Crystal; Space group; Case; Functional; Result
ordered Cd1.5Mg0.5SnO3; P4mm, tetragonal; at 1.5 GPa; rVV10; "cell parameter a 4.110 Å; c 11.37 Å; mass density 6.009 g/cm³; mean nearest-neighbour (NN) spacing 2.214 Å; minimum first-shell distance around Cd 2.196 Å; longest Cd–neighbour distance in the first coordination sphere 2.251 Å"
AlBN2; P-6m2, hexagonal; -; LDA; calculated direct band gap 2.408 eV